DFT results

Sr3Ti2SnO9 (space group P-3m1), neutral Sn(Ti) defect, 30-atom cell, from the pure elements | DFT (r2SCAN) | formation energy E_f: 5.14 eV